DFT results

RPBE predicts that an orthorhombic Au9K2Mg(001) slab (No. 25) (remark: relaxed again to a volume 8% larger than its try's) has an energy of adsorption of OH (GGA-RPBE) of -0.07 eV, an energy of adsorption of CO (GGA-RPBE) of -0.57 eV and a ΔE_OH* − ΔE_CO* calculated with RPBE of 0.50 eV.